DFT results

Q: What does HSE06 give for Ir on Ti's site in tetragonal SrTiO3 [I4/mcm] (charge +2, spin 3/2, about C1 symmetry, nucleus: O with 2 Ti at 1.87 to 2.05 Å and 2 Sr at 2.67 to 2.69 Å, 4.28 Å from the atom with the most spin, mean of 2 alike) (remark: some of the distortion may be the host's own)?
A: The ¹⁷O A-tensor eigenvalue of smallest magnitude is 0.17 MHz, the oxygen-17 hyperfine interaction tensor eigenvalue with the middle absolute value is 0.19 MHz, the principal component of A(¹⁷O) with the largest absolute value is -1.70 MHz and the core contribution to the ¹⁷O Fermi contact term is 0.44 MHz.

Q: What does HSE06 give for a Si substitutional on Al complexed with a N substitutional on O (Si$_\text{Al}$–N$_\text{O}$) in α-aluminum(III) oxide (charge +1, spin 1/2, about C1 symmetry, nucleus: O with 4 Al at 1.85 to 2.02 Å, 2.69 Å from the atom with the most spin)?
A: The ¹⁷O A-tensor eigenvalue of smallest magnitude is -4.64 MHz, the oxygen-17 hyperfine interaction tensor eigenvalue with the middle absolute value is -4.65 MHz, the principal component of A(¹⁷O) with the largest absolute value is -21.7 MHz and the core contribution to the ¹⁷O Fermi contact term is 4.34 MHz.

Task: estimate the HSE06 result for an Y monovacancy complexed with a F substitutional on O (V$_\text{Y}$–F$_\text{O}$) in cubic yttrium sesquioxide [#206] (charge -1, spin 1/2, on the Y site with 6 O at a mean 2.28 Å, about C1 symmetry, nucleus: O with 4 Y at 2.27 to 2.37 Å, 2.76 Å from the atom with the most spin) (remark: this charge is never the stable one).
Answer: ¹⁷O A-tensor eigenvalue of smallest magnitude 1.32 MHz, oxygen-17 hyperfine interaction tensor eigenvalue with the middle absolute value 1.37 MHz, principal component of A(¹⁷O) with the largest absolute value -20.5 MHz and core contribution to the ¹⁷O Fermi contact term 6.05 MHz

Task: estimate the HSE06 result for a Sc substitutional on Ge (Sc$_\text{Ge}$) in rutile germanium(IV) oxide (charge 0, spin 1/2, about Cs symmetry, nucleus: O with 2 Ge at 1.82 to 1.84 Å and 1 Sc at 2.02 Å, 2.86 Å from the atom with the most spin, mean of 2 alike).
Answer: ¹⁷O A-tensor eigenvalue of smallest magnitude 0.28 MHz, oxygen-17 hyperfine interaction tensor eigenvalue with the middle absolute value 0.46 MHz, principal component of A(¹⁷O) with the largest absolute value -9.92 MHz and core contribution to the ¹⁷O Fermi contact term 2.67 MHz